PBEsol on r²SCAN geometries predicts that Cu-for-Zr substitution in amorphous Zr41Si11N48 (sample mean, one value per site) (remark: not checked against measurements; a learned potential made the glass; some hops differ from the host atom's; some hops don't start from their lowest state; sites were chosen for an easy hop of the host's atom) has an energy gained on bringing a Zr vacancy from far away to a neighbouring site of -1.00 eV.
rev-vdW-DF2 gives N2H4* + F* → NH2NH* + HF* over Mo(110) at an F precoverage of 10.7 per nm² (surface cell area 1.12 nm²) (remark: this method missed its lab check on clean surfaces' barriers; the layer has a lower arrangement that the search missed; the layer rearranges into a higher form than its reference, and a lower one may exist) a ΔEa,app (covered − clean), with gas-phase reference states of 0.28 eV.